Calculated properties

According to GGA-PBEsol, Co5GaB2 in Immm has a formation energy per atom of -0.2 eV atom⁻¹. According to OFR2, Ba3Al2Sn2 intermetallic in #71 (remark: doubtful: it includes the strain energy of another functional's geometry) has a formation energy per atom of -0.6 eV atom⁻¹. At the r²SCAN level, titanium zinc nitride (Ti3ZnN) in #194 shows a formation energy per atom of -0.9 eV atom⁻¹. At the HSE level, Y3Ru2In intermetallic in #123 (remark: doubtful: it includes the strain energy of another functional's geometry) shows a formation energy per atom of -0.5 eV atom⁻¹. According to MACE-MPA-0 (machine-learned potential), Hg2Zn4S2Te3Se in #8 has a formation energy per atom of -0.4 eV atom⁻¹. At the GGA-PBEsol level, Y2Pd2Ga intermetallic in #127 shows a formation energy per atom of -0.8 eV atom⁻¹. According to PET-OMat-S (machine-learned potential), Mn4CoNi15 intermetallic in #123 has a formation energy per atom of -0.1 eV atom⁻¹. At the GGA-PBEsol level, Ti3PtO in I4/mcm shows a formation energy per atom of -1.6 eV atom⁻¹. At the PET-OMAD-S (machine-learned potential) level, Si2Ge in #96 shows a formation energy per atom of 0.1 eV atom⁻¹. According to HSE, Cs2Rb2Ag3AuS2Se2 in #1 has a formation energy per atom of -0.8 eV atom⁻¹. At the r²SCAN+D3(BJ) level, InAl2B2As5 in R3m shows a formation energy per atom of -0.1 eV atom⁻¹. At the GGA-PBEsol level, tin lead silicide (SnPb4Si) in #8 shows a formation energy per atom of 0.3 eV atom⁻¹.